Simulation summary

We ran r2SCAN on an O atom (bonded to 2 In and 2 Zn; 3.56 Å from the defect) at interstitial H (charge -1; as a hydroxyl; nearest metals In at 2.7 Å, In at 2.8 Å, In at 2.8 Å, Ga at 2.8 Å and Ga at 2.9 Å) in low-density amorphous InGaZnO4 (4.75 g/cm³) (remark: not checked against measurements; a learned potential made the glass; it may ionize in a larger cell; metals trap two of the electrons, and in HSE06 such forms are almost never as stable as charge +1; includes a lasting rearrangement of the glass; without the cell's charged background, about 0.2 eV higher per unit of positive charge; with the core hole its sign may differ) and found that its initial-state O 1s binding-energy shift (relative to its element's mean in the defect-free film) is -0.08 eV and its initial-state O 1s binding-energy shift (relative to the same atom without the defect) is 0.04 eV. When the reaction O-[C3H9Si]* + Hf(OiPr)4 → O-Hf(OiPr)3* + [C3H9Si]OiPr (Hf(OiPr)4 = tetraisopropoxohafnium) at a full inhibitor layer of (dimethylamino)trimethylsilane (bound by SiMe3(NMe2) + H* → SiC3H9* + C2H7N; 2.8 per nm²) on a-SiO2 with an OH site density of 4.1 sites/nm² (1.45 nm² cell, gas at 10 Pa) is calculated with transition-state theory on ωB97M-V//r2SCAN+rVV10 (remark: not checked against measurements; an unconfirmed saddle; one patch of a glass that a learned potential made; the separated products may be too high; the slab has a lower form; with estimated vibrations), the log10 of the net rate per site in s⁻¹, ignoring competing reactions (150 °C) is -18.1, the log10 of the net rate per site in s⁻¹, ignoring competing reactions (250 °C) is -15.9 and the log10 of the net rate per site in s⁻¹, ignoring competing reactions (350 °C) is -14.4.